First-principles data

[BEEF-vdW + harmonic transition-state theory on rescaled rev-vdW-DF2 geometries and vibrations] inward diffusion of C at the Ir(111) surface, 1.7 C atoms/nm², from its most stable site on the surface to that up to 2.15 Å deep: log10 of the rate constant in s⁻¹ (200 °C) = -4.7, log10 of the rate constant in s⁻¹ (300 °C) = -1.6, log10 of the rate constant in s⁻¹ (400 °C) = 0.6
[r2SCAN] ruthenium (11-20) surface (hcp) with one tantalum adatom in each surface cell, 80 Å² surface cell (remark: not checked against measurements): fraction of reflected electrons that keep their in-plane wavevector = 0.59, fraction of electrons reflected into another band = 0.52
[rev-vdW-DF2] MoF3(ads) on Mo(110) (remark: this method missed its lab check; some starts fell apart, so it may be short-lived): adsorption energy (negative if bound) = -4.28 eV, formation energy (against Mo(s), HF(g) and H2(g)) = -2.77 eV
[r2SCAN+rVV10//rev-vdW-DF2] the sublimation 1/2 Zr2(C8H14NO2)2(OiPr)6(s) → ZrC17H35NO5(g) (C8H14NO2 has SMILES COCCN=C(C)C=C(C)[O-]), molecular crystal, space group P-1, 1 formula unit per primitive cell (remark: the same calculation in rev-vdW-DF2 missed its lab check on differences between like compounds): static sublimation energy (no vibrations) = 180.5 kJ/mol, sublimation enthalpy at 298 K (estimated as the static energy minus 2RT) = 175.5 kJ/mol
[scalar-relativistic ωB97M-V] an isolated pair of neutral S and Xe atoms, lowest electronic state found, relative to the separate atoms (remark: not checked against measurements): interaction energy (1.2 Å apart) = 78.33 eV, interaction energy (1.3 Å apart) = 52.86 eV, interaction energy (1.4 Å apart) = 35.11 eV, interaction energy (1.5 Å apart) = 22.98 eV, interaction energy (1.6 Å apart) = 14.82 eV, interaction energy (1.8 Å apart) = 5.854 eV
[PBEsol ΔSCF on r2SCAN+rVV10 geometries] adsorbate-free Rh(111), Cl atom (in ClIn; bonded to In) of reacted InCl3 (split into ClIn (on Rh) and 2 × Cl (on Rh)), coverage 1.01 per nm² (remark: not checked against measurements; other products may be lower; a charge-transfer final state, so the main line may lie higher): core-level Cl 2p3/2 binding-energy shift (relative to Cl bonded to In in gaseous InCl3, after adding the adsorbate-free surface's work function) = -2.67 eV
[r2SCAN] amorphous InGaZnO4 of low density (5.24 g/cm³), Ga atom (neighbours O at 1.82, 1.84 and 1.90 Å; H at 1.56 Å; nearest metal Zn at 3.09 Å; 1.56 Å from the defect) at interstitial H (charge -1; as H on metal; nearest metals Ga at 1.6 Å, Zn at 3.1 Å, Zn at 3.2 Å, Ga at 3.2 Å and Zn at 3.3 Å) (remark: not checked against measurements; a learned potential made the glass; usually not the lowest form at this charge; without the cell's charged background, about 0.2 eV higher per unit of positive charge; with the core hole its sign may differ): initial-state Ga 1s binding-energy shift (relative to its element's mean in the defect-free film) = -0.54 eV, initial-state Ga 1s binding-energy shift (relative to the same atom without the defect) = -0.36 eV
[harmonic transition-state theory on RPBE//rev-vdW-DF2] surface reaction CH3NH* → CH2NH* + H* on the Si-terminated IrSi(011) surface (axes b < a < c): log10 of the forward rate constant in s⁻¹ (200 °C) = 3.1, log10 of the forward rate constant in s⁻¹ (300 °C) = 4.6, log10 of the forward rate constant in s⁻¹ (400 °C) = 5.7, log10 of the backward rate constant in s⁻¹ (300 °C, per site at unit coverages) = 11.8